{"formula": "Sc₄CSb₂", "sg": "I4/mmm", "xc": "r2SCAN", "G [GPa]": 47, "Young's modulus E [GPa]": 119}
{"formula": "CaRh2", "sg": "Fd-3m", "xc": "r2SCAN", "atomic volume [Å³ per atom]": 17.6}
{"formula": "Be₉BO₉N", "sg": "P3m1", "xc": "diffusion Monte Carlo on cohesion (with LDA's fixed nodes)", "diffusion Monte Carlo cohesive energy [eV/atom]": 6.12}
{"formula": "Cu3Zn2V2O10", "sg": "P-3m1", "xc": "r2SCAN", "magnetic moment [μ_B/atom]": 0.00}
{"formula": "PBr₄", "sg": "R3̄m", "xc": "r2SCAN+D4", "magnetic moment [μ_B/atom]": 0.00}
{"formula": "K3Ca2Y3Se8", "sg": "Pm", "xc": "r2SCAN+rVV10", "atomic volume [Å³ per atom]": 27.9}
{"formula": "BaCo2Ga4", "sg": "Cmmm", "xc": "r2SCAN", "density [g/cc]": 6.27, "E_hull (compound itself excluded from the hull) [meV atom⁻¹]": 217, "cohesive energy (E_coh) [eV/atom]": 3.41}
{"formula": "NaB₃CN₂", "sg": "Cmcm", "xc": "r2SCAN", "density [g/cc]": 2.03, "cohesive energy (E_coh) [eV/atom]": 6.15}